{"formula": "Magnéli phase V₇O₁₃", "xc": "r²SCAN+U", "net magnetic moment μ [μB per atom]": 0.45}
{"formula": "Sc3Pt4In", "sg": "Pmma", "case": "(221) surface", "xc": "r²SCAN", "surface energy σ [J m-2]": 1.18}
{"formula": "gallia", "sg": "Cmc2₁", "xc": "r²SCAN", "E_form [eV atom⁻¹]": -1.99, "measured": "Ga2O3 (C2/m): formation enthalpy = -1083.5 kJ/mol (298 K)"}
{"formula": "Ti₅BSb₃", "sg": "P6₃/mcm", "xc": "G0W0 from r²SCAN", "excited-electron lifetime at 2 eV from one-shot GW [fs]": 4.6, "G₀W₀ IMFP for 2 eV electrons [nm]": 0.7, "G₀W₀ IMFP for 5 eV electrons [nm]": 0.3, "G0W0 hole lifetime at 2 eV [fs]": 6.6, "hole λ_inel (2 eV, G₀W₀) [nm]": 1.8}
{"formula": "Mg₂TiIn₄", "sg": "Cmmm", "xc": "GGA-PBEsol", "bulk elastic modulus [GPa]": 57}
{"formula": "LaAg₈Al₄", "sg": "I4/mmm", "xc": "r²SCAN", "net magnetic moment μ [μB per atom]": 0.00}
{"formula": "B-Nb2O5", "sg": "C2/c", "xc": "HSE", "computed direct gap Eg^dir [eV]": 4.27, "mass density [g/cm3]": 5.24, "signed distance to the hull of all other phases (positive above) [meV atom⁻¹]": 20, "measured": "density = 5.29 g/cm³ (B, X-ray); Nb2O5 (orthorhombic, Pbam): band gap = 3.5 eV"}
{"formula": "Nd3NTe3", "sg": "Pnma", "xc": "HSE", "mass density [g/cm3]": 6.53, "signed distance to the hull of all other phases (positive above) [meV atom⁻¹]": 25}